Calculations on a (10-10)-oriented surface of Al3Pd2Sc3Si (P-62m) (6.1-Å-thick slab) with BLYP (remark: doubtful) yield a D(E) averaged from about 0.2 eV below to about 0.2 eV above EF of 0.807 states/eV per atom.
With DFT (r2SCAN), we obtain for YLa4Ca (P4/mmm) a D(E) averaged from about 0.2 eV below to about 0.2 eV above EF of 1.324 states/eV per atom.
With r2SCAN+rVV10, we obtain for Pd2Al (I4/mmm) a D(E) averaged from about 0.2 eV below to about 0.2 eV above EF of 0.346 states/eV per atom and an avg. Fermi velocity vF of 7.486 10⁵ m/s.
With BEEF-vdW, we obtain for Sn2Ti3N5 (C2/m) a D(E) averaged from about 0.2 eV below to about 0.2 eV above EF of 0.441 states/eV per atom.
Calculations on a (010)-oriented surface of K2BF6 (Cm) (5.2-Å-thick slab) with DFT (r2SCAN) yield a D(E) averaged from about 0.2 eV below to about 0.2 eV above EF of 0.620 states/eV per atom.
Calculations on Mn2Ca2P2N (C2/m) with DFT (r2SCAN) yield a D(E) averaged from about 0.2 eV below to about 0.2 eV above EF of 0.528 states/eV per atom, a Hill-averaged shear modulus GH of 58.44 GPa, a VRH Young's modulus of 146.8 GPa, a Voigt-Reuss-Hill Poisson ratio ν_VRH of 0.256, a longitudinal sound velocity vl (polycrystalline) of 6.623 km s⁻¹ and an isotropic aggregate VS of 3.792 km s⁻¹.
With DFT (r2SCAN), we obtain for a (100)-oriented surface of NiLaGe3 (I4mm) (8.7-Å-thick slab) (remark: doubtful) a D(E) averaged from about 0.2 eV below to about 0.2 eV above EF of 0.272 states/eV per atom.
Calculations on the (100) surface of Hf2AlSi2 (Immm) (9.6 Å film) with HISS yield a D(E) averaged from about 0.2 eV below to about 0.2 eV above EF of 0.334 states/eV per atom.
With r2SCAN+SOC, we obtain for a (11-20)-oriented surface of WVNb2C3 (R3m) (4.6-Å-thick slab) a D(E) averaged from about 0.2 eV below to about 0.2 eV above EF of 0.690 states/eV per atom.
Calculations on a (001)-oriented surface of MnP-type rhodium germanide (9.7-Å-thick slab) with DFT (PBEsol) yield a D(E) averaged from about 0.2 eV below to about 0.2 eV above EF of 0.531 states/eV per atom.
Calculations on a (001)-oriented surface of BiZr8 (I4/mmm) (6.3-Å-thick slab) with hybrid DFT (HSE06) yield a D(E) averaged from about 0.2 eV below to about 0.2 eV above EF of 0.850 states/eV per atom.
With DFT (PBEsol), we obtain for a (11-20)-oriented surface of NbHf2TiC4 (R3m) (6.4-Å-thick slab) a D(E) averaged from about 0.2 eV below to about 0.2 eV above EF of 0.427 states/eV per atom.
With r2SCAN+rVV10, we obtain for Zn5Co2La (Immm) a D(E) averaged from about 0.2 eV below to about 0.2 eV above EF of 0.531 states/eV per atom.
With DFT (PBEsol), we obtain for a (110)-oriented surface of GaNi5Ir2 (Fmmm) (8.3-Å-thick slab) a D(E) averaged from about 0.2 eV below to about 0.2 eV above EF of 1.590 states/eV per atom.
With DFT (r2SCAN), we obtain for a (110)-oriented surface of Ga4Ru5Mn (P4/mmm) (8.4-Å-thick slab) (remark: doubtful) a D(E) averaged from about 0.2 eV below to about 0.2 eV above EF of 0.797 states/eV per atom, a spin polarisation in the vicinity of the Fermi level of -7.23 % and a largest on-site spin moment of 3.856 μ_B.
Calculations on a (110)-oriented surface of Pd8Si2P (C2/m) (3.9-Å-thick slab) with BLYP yield a D(E) averaged from about 0.2 eV below to about 0.2 eV above EF of 0.520 states/eV per atom.
With hybrid DFT (HSE06), we obtain for Bi2La4AsN2 (C2/m) (remark: doubtful) a D(E) averaged from about 0.2 eV below to about 0.2 eV above EF of 0.212 states/eV per atom.
With DFT (r2SCAN), we obtain for Ba2PdCuP2 (P-6m2) a D(E) averaged from about 0.2 eV below to about 0.2 eV above EF of 0.255 states/eV per atom.
Calculations on a (001) film of Fe4Co3 (about 10 Å thick ({100} on the underlying cubic axes), with Cr for the outermost Fe) with hybrid DFT (HSE06) yield a D(E) averaged from about 0.2 eV below to about 0.2 eV above EF of 0.207 states/eV per atom, a spin polarisation in the vicinity of the Fermi level of 11.08 % and a largest on-site spin moment of 3.196 μ_B.
Calculations on AlGa2Zr (I-4m2) with DFT (PBEsol) yield a D(E) averaged from about 0.2 eV below to about 0.2 eV above EF of 0.293 states/eV per atom, an avg. Fermi velocity vF of 6.928 10⁵ m/s, a Hill-averaged shear modulus GH of 82.96 GPa, a VRH Young's modulus of 199.3 GPa, an elastic tensor component C11 of 196.3 GPa and an elastic tensor component C12 of 104.8 GPa.
With r2SCAN+SOC, we obtain for Zn2AgBa (R3m) a D(E) averaged from about 0.2 eV below to about 0.2 eV above EF of 0.545 states/eV per atom and an avg. Fermi velocity vF of 5.778 10⁵ m/s.
With DFT (PBEsol), we obtain for a (11-20)-oriented surface of Mo2VTiN4 (P-6m2) (4.2-Å-thick slab) a D(E) averaged from about 0.2 eV below to about 0.2 eV above EF of 0.763 states/eV per atom.
Calculations on a (0001)-oriented surface of InCu3 (P6_3/mmc) (10.7-Å-thick slab) with DFT (PBEsol) yield a D(E) averaged from about 0.2 eV below to about 0.2 eV above EF of 0.356 states/eV per atom.
With HSE12s, we obtain for the (100) surface of Ni6SnTe2 (I4mm) (3.7 Å film) a D(E) averaged from about 0.2 eV below to about 0.2 eV above EF of 0.464 states/eV per atom.